Computed values

the reaction RuCl4* + AlCl2* → AlCl3* + RuCl3* on the Al/Ru-terminated RuAl(110) surface was studied in harmonic transition-state theory on RPBE//rev-vdW-DF2 (remark: close to its periodic image, so may depend on the cell's size; the saddle is only one stage's, and another may be higher; DFT didn't follow the whole path), where its log10 of the forward reaction rate per site in s⁻¹ at unit coverages and 200 °C equals 3.1, its log10 of the forward reaction rate per site in s⁻¹ at unit coverages and 300 °C equals 4.9, its log10 of the forward reaction rate per site in s⁻¹ at unit coverages and 400 °C equals 6.2 and its log10 of the backward rate constant in site⁻¹ s⁻¹ at 300 °C and unit coverages equals 8.0.

Within GGA-PBEsol, Si self-diffusion along the Σ3 (111)[1-10] symmetric tilt grain boundary in diamond-cubic Si (charge 0) (remark: not checked against measurements) is found to have an energy barrier for silicon-vacancy migration parallel to [1-10] of 0.12 eV and an energy barrier for silicon-vacancy migration parallel to [11-2] of 0.12 eV.

Within PBEsol on HSE06 geometries, the complex formed by beryllium incorporated on the gallium sublattice and magnesium incorporated on the gallium sublattice in wurtzite gallium nitride (charge -1, spin 1/2, about C1 symmetry, nucleus: Mg with 4 N at 2.01 to 2.21 Å, part of the defect, 2.21 Å from the atom with the most spin) is found to have a ²⁵Mg quadrupolar coupling constant C_Q of 10.6 MHz and a site spin magnetisation (Voronoi-cell integration) of 0.020 electrons.

Within HSE, titanium incorporated on the zinc sublattice in sphalerite zinc selenide (total magnetic moment 0 μB for q = +2 and 1 μB for q = +1) (remark: such values missed their lab check) is found to have a Franck–Condon relaxation energy in charge state +2 after a vertical transition from charge state +1 of 0.39 eV, a S (q = +2, from the q = +1 geometry) of 16, an energy of the effective phonon mode at charge +2, 1D configuration coordinate for the +2/+1 transition of 22 meV, a Franck–Condon relaxation energy in charge state +1 after a vertical transition from charge state +2 of 0.41 eV, a S (q = +1, from the q = +2 geometry) of 17 and an energy of the effective phonon mode at charge +1, 1D configuration coordinate for the +2/+1 transition of 23 meV.

Within RPBE, cubic ruthenium monosilicide (RuSi) [Pm-3m, #221] (uniaxial deformation normal to the (100) planes, Poisson effect suppressed) (remark: past the first instability in r2SCAN) is found to have a true tensile stress σ at ε = 12% of 33.8 GPa, a true tensile stress σ at ε = 15% of 35.6 GPa, a true tensile stress σ at ε = 18% of 37.0 GPa, a true tensile stress σ at ε = 21% of 38.2 GPa, a true tensile stress σ at ε = 24% of 39.2 GPa and a true tensile stress σ at ε = 27% of 40.1 GPa.

The reaction WCl4* → WCl3* + Cl* (further dissociation; following WCl5 → WCl4* + Cl*; the grafted W is bonded to three Pt of the surface) on clean Pt(111) (1.07 nm² surface cell) was studied in rev-vdW-DF2//r2SCAN+rVV10 (remark: not checked against measurements; its electronic state is in doubt), where its energy barrier equals 0.18 eV and its energy barrier of the reverse step equals 0.13 eV.

diffusion of the pair of substitutional Cl and a vacancy on Al sites along the Σ3 (112)[1-10] symmetric tilt grain boundary in L12 Al3Sc was studied in GGA-PBEsol (remark: not checked against measurements), where its barrier height for diffusive migration along [1-10] equals 1.62 eV, its barrier height for diffusive migration along [11-1] equals 1.71 eV, its lowest-direction migration energy relative to bulk equals 0.11 eV and its migration barrier in the easiest direction minus the bulk's, plus the segregation energy equals -1.41 eV.

Within r²SCAN, Au on Cd's site in zinc-blende CdTe [F-43m] (charge -1) (remark: such values missed their lab check, which had only other elements) is found to have a Te 3d binding-energy shift from the defect-free crystal in the initial-state approximation (average of 3 atoms 2.7 Å from the defect center) of -0.35 eV, an initial-state chemical shift of the tellurium 3d binding energy for one atom 2.8 Å from the centre of the defect, referenced to the perfect lattice of -0.35 eV and a Cd 3d binding-energy shift from the defect-free crystal in the initial-state approximation (average of 12 atoms 4.6 Å from the defect center) of -0.30 eV.

Within harmonic transition-state theory on RPBE//rev-vdW-DF2, the reaction Ir(hfac)(CO)2* → Ir(hfac)(CO)* + CO* on Ir(111) precovered with 5.6 NH per nm² (1.61 nm² cell, hfac: hexafluoroacetylacetonate) (remark: the layer rearranges into a lower form than its reference; the layer has a lower arrangement that the search missed; the barrier may be too high, as the path starts above the reactants' lowest state; counts from the reactant's rearranged layer; the top may be too high, as its layer is in a higher form than the reactant's; the search may have missed a lower arrangement of the layer; may be too fast, as any rise to the separated fragments isn't counted) is found to have a 200 °C forward rate constant, log10(k/s⁻¹) of 4.9, a 300 °C forward rate constant, log10(k/s⁻¹) of 6.3 and a 400 °C forward rate constant, log10(k/s⁻¹) of 7.4.

The complex formed by substitutional magnesium and substitutional oxygen in cubic diamond (carbon) (charge +2, spin 1, about C3v symmetry, nucleus: C with 4 C at 1.48 to 1.55 Å, 1.48 Å from the atom with the most spin, mean of 3 alike) was studied in r2SCAN on HSE06 geometries, where its site spin magnetisation (Voronoi-cell integration) equals 0.003 electrons.

An O atom (bonded to 1 In and 3 Ga at 1.95 to 2.33 Å) in a-InGaO (In:Ga = 1:1) (sample 5, generated by quenching, no defect introduced) was studied in r2SCAN with semicore states (remark: such values missed their lab check; a learned potential made the glass), where its C_Q(¹⁷O) equals 2.72 MHz.

A C atom (in C3H9O3Sn; bonded to 3 H and O; one of 3 alike) of the adsorbed product of the step O-H* + Sn(OMe)4 → O-Sn(OMe)3* + MeOH on hydroxylated wurtzite ZnO(0001), with 5.6 bridging OH per nm² (coverage 0.92 per nm²) was studied in PBEsol ΔSCF on r2SCAN+rVV10 geometries (remark: not checked against measurements; the slab has an unscreened polarization field; the product may have lower forms), where its core-level C 1s binding-energy shift (relative to C bonded to 3 H and O in gaseous Sn(OMe)4) equals -2.65 eV.

Within a mean-field microkinetic model on RPBE//rev-vdW-DF2 (worse than guessing on published processes), thermal ALD of Ti5Si3 on Si/Ti-terminated Ti5Si3(0001) from TiF4, then SiH3CH3 (doses: 10 Pa for 2 s then 100 Pa for 10 s, with 5 s purges) (remark: this model missed its lab check; saturation is unsure, as dense layers rebuild the surface; no growth of Ti5Si3, with solid SiC favoured; that may be false, as this functional puts deposition too far uphill) is found to have a net Si growth per cycle at 300 °C of 0.00 atoms/nm², a net Ti growth per cycle at 300 °C of 0.00 atoms/nm², a net Si growth per cycle at 400 °C of 0.00 atoms/nm² and a net Ti growth per cycle at 400 °C of 0.00 atoms/nm².

Within HSE06 on r2SCAN geometries, a Zn atom (bonded to 4 O; 3.98 Å from the defect) at an O vacancy holding one H (charge -1; as H on metal; the missing O was bonded to 2 Ga and 2 Zn; nearest metals Ga at 1.8 Å, Zn at 2.2 Å, Ga at 2.4 Å, Zn at 3.3 Å and Ga at 3.6 Å) in amorphous In-Ga-Zn oxide (In:Ga:Zn = 1:3:2) (remark: such values missed their lab check; a learned potential made the glass; metals trap two of the electrons, and in HSE06 such forms are almost never as stable as charge +1) is found to have a ⁶⁷Zn quadrupolar coupling constant C_Q of 24.6 MHz.

Vanadium (V, which isn't a vacancy) on B's site in BN [F-43m] (net spin 0 μB at charge +2 and 1 μB at charge +1) was studied in HISS (remark: such values missed their lab check), where its Franck–Condon relaxation energy in charge state +2 after a vertical transition from charge state +1 equals 0.57 eV, its S (q = +2, from the q = +1 geometry) equals 4.9, its energy of the effective phonon mode at charge +2, 1D configuration coordinate for the +2/+1 transition equals 106 meV, its Franck–Condon relaxation energy in charge state +1 after a vertical transition from charge state +2 equals 0.62 eV, its S (q = +1, from the q = +2 geometry) equals 5.1 and its energy of the effective phonon mode at charge +1, 1D configuration coordinate for the +2/+1 transition equals 111 meV.

Tc on Si's site in α-quartz SiO2 [P3221] (net spin 3 μB at charge -2 and 4 μB at charge -3, in a metastable form at charge -2) was studied in DD-r2SCAN (remark: an unsure charge correction; such values missed their lab check), where its photoluminescence linewidth at 0 K for recombination of a valence-band hole with the defect in charge state -3 equals 0.62 eV.

Within rev-vdW-DF2, a 5-layer stack of InSe in AbbA CaaC AbbA BccB CaaC stacking (site letters run upward through the stack, cations lowercase and anions uppercase) (remark: not checked against measurements; sensitive to the choice of valence shells) is found to have an interlayer adhesion energy per interface of 15.86 meV/Å².

the reaction 7 [Al(CH3)2Cl]2(g) + ZrF4(g) → ZrAl3(s) + 7 Al(CH3)Cl2(g) + 4 AlF(g) + 21 CH3(g) was studied in r2SCAN+rVV10//rev-vdW-DF2 (remark: this method missed its lab check, putting depositions too far uphill), where its ΔE_elec of reaction equals 51.63 eV, its reaction free energy ΔG(T = 200 °C, p_i = 1 bar for each gas) equals 32.19 eV, its reaction free energy ΔG(T = 300 °C, p_i = 1 bar for each gas) equals 28.65 eV and its reaction free energy ΔG(T = 400 °C, p_i = 1 bar for each gas) equals 25.17 eV.

The recoil ejection of WCl from the surface of Cl/W(110) at a coverage of 7.1 atoms/nm² (WCl kicked as a unit along the outward surface normal, shared ligands included, bound by 10 W-W, 1 W-Cl and 2 Cl-W bonds, W 1.93 Å below the topmost atom, 0.85 nm² supercell, T = 0 K) was studied in r²SCAN (remark: this method missed its lab check on differences between elements' cohesive energies), where its ΔE for removal of neutral WCl to infinity (all atoms frozen) equals 10.36 eV.

Within optB88-vdW on rev-vdW-DF2 geometries, an ordered monolayer of the phosphonic acid C8H19O3P (R-PO(OH)2 → RPO3H* + ½ H2, R = octyl) on clean Pd(111) (areal density 5.09 nm⁻², 1-molecule supercell) (remark: this kind of calculation missed its lab check; r2SCAN+rVV10's magnetism here may be an artefact; such changes were mostly too negative; noisy by about 0.05 eV) is found to have a ΔWF upon coating of -1.62 eV.

MgZnO2 (Pmc21) with Ce on 12.5% of the Mg sites (2.6×10²¹ cm⁻³) (ordered alloy, periodic array of neutral dopants, at the undoped r2SCAN lattice, no spin-orbit coupling) was studied in LAK on r2SCAN geometries (remark: not checked against measurements), where its mean energy of the third-lowest majority-spin Ce f level in the conduction band (above the valence band edge) equals 5.55 eV, its bottom of the third-lowest majority-spin Ce f level in the conduction band (above the valence band edge) equals 4.82 eV, its top of the third-lowest majority-spin Ce f level in the conduction band (above the valence band edge) equals 7.71 eV, its filling of the third-lowest majority-spin Ce f level in the conduction band equals 0.0 % and its share on Ce of the third-lowest majority-spin Ce f level in the conduction band equals 84 %.

Within r²SCAN, Ag at the Σ3(112)[1-10] symmetric tilt GB in fcc Rh (sitting substitutionally on Rh positions, solute excess counted as 1.41 solute atoms per nm²) is found to have a closest Ag-Rh approach of 2.69 Å, a Q_Bader of solute Ag of 0.09 e and a change in grain boundary normal expansion with respect to the clean boundary of 0.03 Å.

Within PBEsol ΔSCF on r2SCAN+rVV10 geometries, an O atom (bonded to Ti of the surface; accepting an H bond from O) of reacted H2O2 (split into O (on Ti) and H2O (with no bond to the surface)) on TiN(111), with a full layer of NH in the places of the next N (coverage 1.08 per nm²) (remark: its lab check passed, but had no case like this; an idealized termination; other products may be lower) is found to have an O 1s core-level binding energy (CLBE, Fermi-level reference, aligned to one measured peak) of 529.48 eV.

The reaction Ti-O + H2S → Ti-SH + H-O of one molecule with one Ti-O bond in amorphous TiO2 (at one 1.88 Å bond picked for a low transition state, with the attacked Ti bonded to 6 O, and the leaving O to 3 Ti at angles of 94° and 131° to the bond) was studied in r2SCAN+rVV10 (remark: a learned potential made the glass; other bonds change too; the attacked bond doesn't fully break; includes a lasting rearrangement of the glass), where its ΔE_ZPE for the reaction (starting from the free gas and the empty glass) equals 0.16 eV.